Calculated properties

Crystal	Case	Method	Remark	Result
otherwise bare Si(001)-(2×1)	reaction BH2* → BH* + H* (decomposition of an adsorbed fragment; the group's H moves to a surface Si atom that is three or more bonds from its site, and its B atom bonds to a surface Si atom that is two bonds from its site) at the two atoms of one dimer (Si-BH2 and Si-H), 2.36 nm² supercell	rev-vdW-DF2//r2SCAN+rVV10	r2SCAN+rVV10 missed its lab check on barriers; a bare dimer is flat rather than buckled in some state; a spin crossing wasn't calculated; a structure isn't fully relaxed; its electronic state is in doubt; the surface rearranged as it relaxed	forward reaction barrier, Ea,fwd 1.80 eV; reverse barrier 2.05 eV
a-SiO2 surface, OH coverage 4.1 nm⁻²	etch step (*O)2SiF(OH) + HF(g) + H2O(g) → (*O)2SiF2 + H2O(g) + H2O(g) (HF replacing OH, with H2O as the proton's relay), initial bond lengths at one Si site: Si–F 1.59 Å, Si–O 1.59, 1.61, 1.63 Å, cell area 1.45 nm²	ωB97M-V//r2SCAN+rVV10 with a CCSD(T) cluster correction	r2SCAN+rVV10 missed its lab check on barriers; one patch of a glass that a learned potential made; one site of one small amorphous model; the products lie above the transition state; the reference surface relaxed to a lower form; the saddle covers only part of the step; the surface is metastable, as it has a lower form	intrinsic barrier from the adsorbed state 0.66 eV; transition-state energy relative to the separated reactants -0.50 eV; overall activation energy with desorption included, taken as the largest climb from any state to a later one 1.00 eV
amorphous TiO2 surface bearing 4.1 OH groups per nm²	reaction C6H6N* + H* → aniline at a full inhibitor layer of aniline (bound by aniline + OH* → C6H6N* + H2O; 2.7 per nm²), surface cell area 1.46 nm²	optB88-vdW//r2SCAN+rVV10	r2SCAN+rVV10 missed its lab check on layers' densities and losses; one patch of a glass that a learned potential made	activation energy (E_act) 0.49 eV; reaction energy ΔE, products in the adsorbed state -0.29 eV; ΔEr (gaseous product desorbed) 1.19 eV; desorption energy of the gaseous by-product 1.47 eV
adsorbate-free TiN(100)	reaction Hf(NEtMe)4 → Hf(NEtMe)3* + NEtMe* (dissociative adsorption), 1.16 nm² supercell	r2SCAN+rVV10	this method missed its lab check on barriers; crowded by its periodic images; its electronic state is in doubt	forward reaction barrier from the adsorbed state 1.04 eV; overall energy barrier (largest rise from any state to a later one) 1.04 eV
otherwise clean Si(001) 2×1 surface with one Ge atom in the nearest equivalent outermost-layer site not bonded to the site	reaction SiH2Cl* → SiH2* + Cl* (decomposition of an adsorbed fragment; the group's Cl moves to a surface Si atom that is three or more bonds from its site, and its Si atom bonds to a surface Si atom that is two bonds from its site) at the two atoms of one dimer (Si-SiH2Cl and Si-Cl), 2.36 nm² supercell	RPBE//r2SCAN+rVV10	r2SCAN+rVV10 missed its lab check on barriers; the path was followed in a higher electronic state	forward reaction barrier, Ea,fwd 0.94 eV; reverse barrier 1.26 eV
amorphous Al2O3 surface bearing 7.2 OH groups per nm²	reaction O-H* + HfCp2Me2 → O-Hf(C5H5)2Me* + CH4 (HfCp2Me2 = bis(cyclopentadienyl)dimethylhafnium), surface cell area 1.11 nm²	r2SCAN+rVV10	this method missed its lab check on barriers; includes a surface proton's move; one patch of a glass that a learned potential made; the slab has a lower form	transition-state energy relative to the adsorbed state 0.28 eV
a-Si3N4 surface bearing 4.3 NH2 groups and 4.3 NH groups per nm²	reaction C2H3O2* + H* → AcOH at a full inhibitor layer of acetic acid (bound by AcOH + NH2* → C2H3O2* + NH3; 4.3 per nm²), surface cell area 1.16 nm²	optB88-vdW//r2SCAN+rVV10	r2SCAN+rVV10 missed its lab check on layers' densities and losses; a higher saddle may lie on the way; its edge-sharing tetrahedra may be unusually reactive; one patch of a glass that a learned potential made; the saddle may be that of another motion; the slab has a lower form	activation energy (E_act) 2.16 eV
hydroxylated monoclinic HfO2(-111), with 2.3 terminal OH and 2.3 bridging OH per nm²	reaction O-H* + Hf(NMe2)4 → O-Hf(NMe2)3* + HNMe2 (first ligand exchange), 1.31 nm² cell	r2SCAN+rVV10	this method missed its lab check on barriers	forward reaction barrier from the adsorbed state 0.04 eV; transition-state energy relative to the separated reactants -3.08 eV; energy barrier of the reverse surface reaction, from adsorbed products 0.33 eV
amorphous InGaZnO4 with 6.9 OH groups per square nanometer	reaction O-SnBr3* + H2O → O-SnBr2(OH)* + HBr (co-reactant's ligand exchange; following O-H* + SnBr4 → O-SnBr3* + HBr; the grafted Sn is bonded to two O of the surface), 1.16 nm² supercell	rev-vdW-DF2//r2SCAN+rVV10	r2SCAN+rVV10 missed its lab check on barriers; a lower path may exist; one patch of a glass that a learned potential made; the barrier may be largely the molecule's release from another site; the saddle may be that of another motion	forward reaction barrier from the adsorbed state 1.65 eV; transition-state energy relative to the separated reactants 0.77 eV; barrier for the back reaction out of an intermediate 0.35 eV; overall reaction barrier, maximum energy rise from any state to a subsequent state, including product desorption 1.96 eV
otherwise uncovered (11-20) surface of GaN	reaction CH3* → CH2* + H* (decomposition of an adsorbed fragment; the group's H moves to a surface N atom that is three or more bonds from its site, and its C atom bonds to a surface Ga atom that is two bonds from its site) at two bonded surface atoms (Ga-CH3 and N-H), 1.14 nm² supercell	r2SCAN+rVV10	this method missed its lab check on barriers; a structure isn't fully relaxed	forward reaction barrier, Ea,fwd 2.26 eV; reverse barrier 0.68 eV